Computed values

| Compound | Space group | Theory | Density [g/cm³] | measured |
|---|---|---|---|---|
| tetragonal titanium tetrafluoride | P-421m, tetragonal | r²SCAN+U+rVV10 | 3.37 | TiF4 (Pnma): density 2.798 g/cm³ (293.7 K) |